Calculated properties

Task: estimate the PET-OMat-S (machine-learned potential) result for tetragonal Al2GeTe [I-42d].
Answer: volume 27 A^3/atom

Q: What does r2SCAN give for tetragonal KAuGa2Te4 [I-4]?
A: The ΔE_f is -0.4 eV/atom.